AlSc5 in Cmmm / r2SCAN / maximum local magnetic moment 0.42 μB / magnetisation μ_0M 0.00 T / absolute DOS spin polarization at E_F 0.00 % / FM stabilisation energy against the most favourable competing order -7 meV per magnetic atom
In2CdF4 in I4/mmm / rev-vdW-DF2 / heat of formation -2.0 eV atom⁻¹
Mn4Ce4O11 in Pm / r2SCAN+U / heat of formation -2.9 eV atom⁻¹
TlSe-type TlInS2 in I4/mcm / r2SCAN+rVV10 (remark: with spin-orbit coupling) / energy relative to the most stable decomposition products 33 meV/atom
Pt3LaSi in P4mm / r2SCAN / heat of formation -1.2 eV atom⁻¹
Sn2Th3N2 in C2/m / r2SCAN+rVV10 / crystal density 9.25 g cm⁻³ / energy relative to the most stable decomposition products -43 meV/atom / E_coh per atom 6.45 eV atom⁻¹ / density of states at the Fermi energy 0.16 per eV per atom
C6H6O8N4 in P2_1/c / derived from diffusion Monte Carlo on cohesion (with LDA's fixed nodes) and from the RPA on formation and cohesion (on r2SCAN's orbitals) / RPA underestimation of the cohesive energy 0.25 eV atom⁻¹
Ni5Pt2 in P4/mmm / r2SCAN / net magnetic moment μ 0.7 μB per atom